When SrGeIrO₆ (P3̄1c) (at 600 K) is calculated with r2SCAN, the median heat-carrier speed in the least thermally conductive direction is 1.9 km s⁻¹ and the τ_median of heat carriers along the axis of smallest κ is 6.6 ps. When CuFeAsO₆ (C2/c) (at 600 K) is calculated with r²SCAN+U, the median v_g (heat carriers, highest-κ direction) is 3.0 km s⁻¹ and the median heat-carrier lifetime in the most thermally conductive direction is 3.8 ps. When Zn3InAlO6 (R3m) (at 300 K) is calculated with r2SCAN, the median v_g (heat carriers, highest-κ direction) is 2.4 km s⁻¹ and the median heat-carrier lifetime in the most thermally conductive direction is 34 ps. When Cu2MgO4 (I41/amd) (at 300 K) is calculated with r2SCAN, the median heat-carrier speed in the least thermally conductive direction is 2.0 km s⁻¹ and the τ_median of heat carriers along the axis of smallest κ is 25 ps. We ran r²SCAN+U on UVO₅ (Pbcm) (at 300 K) and found that its median v_g (heat carriers, highest-κ direction) is 3.7 km s⁻¹ and its median heat-carrier lifetime in the most thermally conductive direction is 5.7 ps. When PbTiO₃ (P2₁/m) (at 300 K) is calculated with r2SCAN, the median v_g (heat carriers, highest-κ direction) is 1.9 km s⁻¹ and the median heat-carrier lifetime in the most thermally conductive direction is 2.6 ps. We ran r²SCAN+U on ScV₂O₆ (Cm) (at 300 K) and found that its median v_g (heat carriers, highest-κ direction) is 2.6 km s⁻¹ and its median heat-carrier lifetime in the most thermally conductive direction is 1.2 ps. When BaFe₂Se₃ (Pmc2₁) (at 300 K) is calculated with r²SCAN+rVV10, the median heat-carrier speed in the least thermally conductive direction is 1.3 km s⁻¹ and the τ_median of heat carriers along the axis of smallest κ is 9.4 ps. We ran r²SCAN+rVV10 on YInBr₆ (C2) (at 300 K) and found that its median v_g (heat carriers, highest-κ direction) is 1.0 km s⁻¹ and its median heat-carrier lifetime in the most thermally conductive direction is 9.6 ps. When Ti₂Ge₃Si (Pmma) (at 300 K) is calculated with r2SCAN, the median heat-carrier speed in the least thermally conductive direction is 2.7 km s⁻¹ and the τ_median of heat carriers along the axis of smallest κ is 24 ps. When Rb₂Al₂Sb₂O₇ (P3̄m1) (at 300 K) is calculated with r2SCAN, the median v_g (heat carriers, highest-κ direction) is 2.0 km s⁻¹ and the median heat-carrier lifetime in the most thermally conductive direction is 9.2 ps. When anti-CdCl2-type Y₂C (at 600 K) is calculated with r²SCAN+rVV10, the median heat-carrier speed in the least thermally conductive direction is 3.3 km s⁻¹ and the τ_median of heat carriers along the axis of smallest κ is 32 ps.